Computed values

free pair of neutral silicon and iron atoms, most stable electronic state found, E = 0 for the dissociated atoms; scalar-relativistic LDA (remark: not checked against measurements); interatomic potential at 0.5 Å 729.5 eV; interatomic potential at 0.6 Å 421.5 eV; interatomic potential at 0.7 Å 255.8 eV; interatomic potential at 0.8 Å 151.5 eV; interatomic potential at 0.9 Å 88.08 eV; interatomic potential at 1 Å 51.27 eV
free pair of neutral potassium and strontium atoms, most stable electronic state found, E = 0 for the dissociated atoms; scalar-relativistic CCSD(T) (remark: not checked against measurements); interatomic potential at 1.5 Å 27.86 eV; interatomic potential at 1.6 Å 20.73 eV; interatomic potential at 1.8 Å 11.87 eV; interatomic potential at 2 Å 6.894 eV; interatomic potential at 2.2 Å 4.440 eV; interatomic potential at 2.4 Å 2.996 eV
free pair of neutral nickel and gallium atoms, most stable electronic state found, E = 0 for the dissociated atoms; scalar-relativistic ωB97M-V (remark: not checked against measurements); interatomic potential at 1.2 Å 34.80 eV; interatomic potential at 1.3 Å 20.83 eV; interatomic potential at 1.4 Å 12.24 eV; interatomic potential at 1.5 Å 6.892 eV; interatomic potential at 1.6 Å 3.554 eV; interatomic potential at 1.8 Å 0.263 eV
free pair of neutral boron and titanium atoms, most stable electronic state found, E = 0 for the dissociated atoms; scalar-relativistic ωB97M-V (remark: not checked against measurements); interatomic potential at 0.8 Å 56.60 eV; interatomic potential at 0.9 Å 32.23 eV; interatomic potential at 1 Å 18.44 eV; interatomic potential at 1.1 Å 10.38 eV; interatomic potential at 1.2 Å 5.625 eV; interatomic potential at 1.3 Å 2.745 eV